Calculated properties

At the r2SCAN level, VCr₃Al₂ in P4mm shows a B_0 of 113 GPa.
According to r2SCAN, Al₇C in P2/m has an E_f of 0.02 eV/atom.
According to r2SCAN, Mn4RhIr in P4/mmm has an E_f of -0.39 eV/atom.
According to r2SCAN+rVV10, VSbP in Pmma has an E_f of -0.41 eV/atom.
According to r2SCAN+U, CuBeO₂ in P4̄m2 has an E_f of -1.90 eV/atom.
According to r2SCAN+rVV10, InSbSe3 in Fdd2 has a magnetic moment per atom of 0.00 μ_B/atom.
According to PBEsol, CoPd₅Si₃ in Amm2 has an E_f of -0.69 eV/atom.
At the r2SCAN+rVV10 level, Sb₂SiS₅ in P1̄ shows an atomic volume of 26.2 Å³ per atom.